TaAsBr in #160, 2D sheet, 1 layer / PBE+rVV10L (remark: doubtful) / work function 3.91 eV
TiPBr, neutral P_Ti in a sheet, 36-atom cell / hybrid DFT (HSE06) (remark: doubtful) / ionization energy 4.91 eV
baddeleyite-type TiO2(100) surface, 14.1 Å film / HSEsol / ionization energy 8.71 eV; vs expt.: TiO2 (phase not stated): ionisation energy = 7.3 eV
SnSSe in #12 / PBE+D3(BJ) / volume 24.2 Å³/atom
VF4 in #14, 2D sheet, 1 layer / r2SCAN+D3(BJ) / cleavage energy 0.23 J/m2
zinc-blende boron antimonide, Zn-on-B substitution, substitution level 1/27 / DFT (LDA) / substitution energy 0.80 eV
HfSn3S8 in Cm, neutral S vacancy (site 8 of 8), 24-atom cell, from the pure elements / PET-OMat-S+D3(BJ) (machine-learned potential) / defect formation energy 1.83 eV
HgZnSSe in #156 / rSCAN (remark: doubtful: it includes the strain energy of another functional's geometry) / energy of formation -0.54 eV/atom